Simulation summary

* strontium gallate (SrGa2O4) [P2_1]: HSE06 hybrid DFT calculated band-gap energy 4.8 eV [experiment: SrGa2O4 (phase not stated): optical gap = 4.7 eV (optical absorption)]
* HfTa2B4 [Immm]: r2SCAN meta-GGA ε_2 at 0.5 eV excluding the intraband (Drude) term 51, ε_2 at 0.75 eV excluding the intraband (Drude) term 39, ε_2 at 1 eV excluding the intraband (Drude) term 37, ε_2 at 1.25 eV excluding the intraband (Drude) term 35, ε_2 at 1.5 eV excluding the intraband (Drude) term 26, ε_2 at 2 eV excluding the intraband (Drude) term 21
* iron(II) fluoride (FeF2) [Pbcn]: r2SCAN+U ρ 4.25 g/cc [experiment: FeF2 (rutile, P42/mnm): density = 4.28 g/cm³]
* Ti2PdAu [P4/mmm]: r2SCAN meta-GGA magnitude of e²qQ/h at the Pd site 66.2 MHz, maximum palladium nuclear quadrupole resonance (NQR) frequency 19.9 MHz
* BaFeB [P4/nmm]: r2SCAN+rVV10 log-log slope of magnetic moment versus volume -0.34, bulk modulus 37.1 GPa
* KLuGeS4 [P2_1]: r2SCAN+rVV10 shifted to the HSE06 gap long-wavelength limit of the optical refractive index n_∞ 2.22, ε_∞ 4.93, refractive index at a wavelength of 589 nm 2.31, optical anisotropy Δn in the long-wavelength limit 0.118, birefringence value (Δn) at λ = 589 nm 0.141, Abbe number (ν_d) 19
* Cs3Lu2Cl9 [R-3c]: r2SCAN+rVV10 B/G 1.86, speed of longitudinal sound waves 2.74 km s⁻¹, transverse wave speed c_T 1.53 km s⁻¹, average elastic wave velocity v_m 1.70 km s⁻¹, θ_Debye 163 K, κ_ph,min 0.33 W/m·K
* KCrF4 [Cmcm]: r2SCAN+U shifted to the HSE06 gap direct-transition absorption onset at α = 1 × 10⁴ cm⁻¹ 6.84 eV, calculated onset–gap separation (E_onset − E_gap) 1.86 eV, direct-transition absorption onset at α = 10 × 10⁴ cm⁻¹ 6.89 eV, direct optical absorption coefficient α at λ = 589 nm 0.00 per μm, theoretical maximum power conversion efficiency of a 0.5 μm thick solar cell from direct absorption 0.0 %